formula  symmetry  experiment  functional  result
zircon-type YCrO₄  -  -  r2SCAN  calculated VBM–CBM gap 0.00 eV
Lu₂Hf₂O₇  C2/m, monoclinic  Lu2Hf2O7 (disordered fluorite, Fm-3m): density 9.4 g/cm³ (approximate value)  r2SCAN0  calculated min. direct gap 7.01 eV; calculated density 7.96 g/cm^3; signed distance to the hull of all other phases (positive above) 141 meV/atom
Sb₂Te₂S  R3̄m, rhombohedral  -  Boltzmann equation in r2SCAN+D4  fractional contribution of intermode tunnelling to κ_ph at T = 300 K from the phonon Boltzmann equation in r2SCAN 16.08 %; directionally averaged lattice thermal conductivity κ_L at 300 K from the r2SCAN phonon BTE 1.42 W/m-K; mean relative phonon linewidth at 300 K (BTE, r2SCAN) 6.63 %; smallest eigenvalue of the κ_L tensor at 300 K (r2SCAN-BTE) 0.53 W/m-K; κ_L,max/κ_L,min at 300 K (r2SCAN, BTE) 3.55
CaGe₃Se₄  Pm, monoclinic  -  HSE06, with r2SCAN's spin-orbit correction  calculated photodiode E_g 0.89 eV